Computed values

With PBEsol, we obtain for monoclinic GaIn₂AsPSb (Pc) (2 + 2 superlattice) a density of 5.321 g/cm³, a mean distance to the nearest neighbour of 2.536 Å, a lattice constant a of 10.51 Å, a lattice constant b of 8.516 Å, a lattice constant c of 7.353 Å and a β of the conventional cell of 90.11 °.

Calculations on hexagonal zirconium tungsten nitride (ZrWN₂) (P-6m2) with WC yield a calculated band gap of 0.00 eV.

With GW (G₀W₀@PBE), we obtain for hexagonal sodium lithium selenide (NaLiSe₂) (P6₃/mmc) a calculated band gap of 1.28 eV.

With WC, we obtain for V4C2AsP (P-3m1) (2 + 2 superlattice) (remark: doubtful: it includes the strain energy of another functional's geometry) a formation energy of -0.68 eV/atom.